First-principles data

With HSE, we obtain for the complex formed by F substituting for O and Ba substituting for Hf in monoclinic hafnium oxide [No. 14] (charge 0, spin 1/2, on the O site with 3 Hf at a mean 2.08 Å, about C1 symmetry, nucleus: Hf with 8 O at 2.04 to 2.88 Å, 2.16 Å from the atom with the most spin) (remark: this charge is never the stable one; the isotropic part lacks core polarization) a ¹⁷⁷Hf Fermi contact hyperfine interaction of -9.85 MHz and a ¹⁷⁷Hf anisotropic hyperfine parameter b (A∥ = a + 2b) of -0.52 MHz.